{"compound": "ZnRb2O2", "space_group": "P21/c, no. 14", "method": "r2SCAN meta-GGA", "stiffness matrix element C11 [GPa]": 46.4, "stiffness matrix element C12 [GPa]": 21.0, "stiffness matrix element C13 [GPa]": 27.2, "stiffness matrix element C22 [GPa]": 51.1, "stiffness matrix element C23 [GPa]": 26.8, "stiffness matrix element C33 [GPa]": 44.1}
{"compound": "Ag2NaHCl4", "space_group": "Fmm2, no. 42", "method": "r2SCAN meta-GGA", "energy above the hull (EAH) [meV atom⁻¹]": 50, "crystal binding energy relative to isolated atoms [eV per atom]": 2.73, "ρ_calc [g/cc]": 3.68}
{"compound": "Ca2ScPt4Si3", "space_group": "P-4m2", "method": "r2SCAN meta-GGA", "average volume per atom [Å^3/atom]": 18}
{"compound": "Ca3Pd3Zn2", "space_group": "Cmcm", "method": "r2SCAN meta-GGA", "partial DOS of Ca 3d states at EF per eV and Ca atom": 0.32, "partial DOS of Pd 4d states at EF per eV and Pd atom": 0.11, "partial DOS of Zn 3d states at EF per eV and Zn atom": 0.006}
{"compound": "NbZrSi2", "space_group": "Pmc21, no. 26", "method": "r2SCAN meta-GGA", "reflectance at 450 nm [%]": 46, "reflectance at 550 nm [%]": 49, "reflectance at 633 nm [%]": 52, "reflectance at 650 nm [%]": 53}
{"compound": "MoFeF5", "space_group": "C2/c, no. 15", "method": "r2SCAN+U", "E_VBM − E_VBM(opposite spin) [eV]": 1.96, "energy of the other spin channel's band edge above the conduction band minimum [eV]": 0.26}
{"compound": "BaVP2O8", "space_group": "P-1, no. 2", "method": "r2SCAN+U", "E_f [eV per atom]": -2.8}
{"compound": "PtTa2Se4S2", "space_group": "C2/m, no. 12", "method": "r2SCAN+rVV10", "absorption cross section per unit volume of a small sphere in water from 400 to 700 nm [μm²/μm³]": 6.9, "absorption cross section per unit volume of a small sphere in water from 700 to 1350 nm [μm²/μm³]": 4.9}
{"compound": "RbNiFeF6", "space_group": "P312", "method": "r2SCAN+U", "mean atoms-in-molecules (AIM) charge on Rb [e]": 0.94, "mean atoms-in-molecules (AIM) charge on Ni [e]": 1.49, "mean atoms-in-molecules (AIM) charge on Fe [e]": 2.13, "mean atoms-in-molecules (AIM) charge on F [e]": -0.76}
{"compound": "SnInCoLa2", "space_group": "P4/mmm, no. 123", "method": "r2SCAN meta-GGA", "occupation n_5p per Sn atom": 2.9, "occupied Sn 5p band center relative to the Fermi level [eV]": -1.33}
{"compound": "Pu3LaK2O12", "space_group": "C2/m, no. 12", "method": "r2SCAN+U", "average volume per atom [Å^3/atom]": 17}
{"compound": "NbTi2Ba3O9", "space_group": "P-3m1, no. 164", "method": "r2SCAN+U", "⟨V_Bader⟩(Ba) [Å^3]": 20.6, "⟨V_Bader⟩(Ti) [Å^3]": 7.3, "⟨V_Bader⟩(Nb) [Å^3]": 9.1, "⟨V_Bader⟩(O) [Å^3]": 12.4}
{"compound": "Rb3NaV2O7", "space_group": "C2/m", "method": "HSE06 hybrid DFT", "calculated smallest direct band-gap energy Eg,dir [eV]": 5.16, "calculated band gap with SOC [eV]": 5.07}
{"compound": "Mo3KCsO10", "space_group": "P-1, no. 2", "method": "HSE06 hybrid DFT", "calculated Eg [eV]": 4.8}
{"compound": "Sc2GeAt2", "space_group": "R-3m, no. 166", "method": "r2SCAN+rVV10", "stiffness matrix element C11 [GPa]": 89.2, "stiffness matrix element C12 [GPa]": 23.1, "stiffness matrix element C13 [GPa]": 11.6, "stiffness matrix element C33 [GPa]": 39.4, "stiffness matrix element C44 [GPa]": 9.2, "stiffness matrix element C14 [GPa]": -2.9}
{"compound": "MnFeNiSn", "space_group": "F-43m", "method": "r2SCAN meta-GGA", "ħω_p [eV]": 3.52, "r.m.s. Fermi speed [×10⁵ m/s]": 3.90, "product of resistivity and mean free path [×10⁻¹⁶ Ω m²]": 16.6, "spin polarisation of the current [%]": 66}